Calculated properties

SevenNet-l3i5 (machine-learned potential) predicts that HfAu$_2$ (No. 139) has a cell volume per atom of 19 Å^3/atom.

r2SCAN gives ScPt$_2$Ga (No. 63) a cell volume per atom of 17 Å^3/atom.

r2SCAN predicts that In$_5$Ga$_3$As$_5$Sb$_3$ (No. 160) has a cell volume per atom of 29 Å^3/atom.

r²SCAN+rVV10 predicts that Nb6NiPt (Pm-3) has a cell volume per atom of 17 Å^3/atom.